{"compound": "low-density a-InGaZnO4 (ρ = 5.24 g/cm³)", "system": "O atom (bonded to 3 In and 1 Zn; 3.32 Å from the defect) at an O vacancy holding one H (charge +1; as H on metal; the missing O was bonded to 1 In, 1 Ga and 1 Zn; nearest metals Ga at 1.6 Å, Zn at 2.1 Å, In at 2.5 Å, Zn at 3.0 Å and In at 3.6 Å)", "method": "HSE06 on r2SCAN geometries", "remark": "such values missed their lab check; a learned potential made the glass", "¹⁷O quadrupole coupling constant (C_Q) [MHz]": 3.66}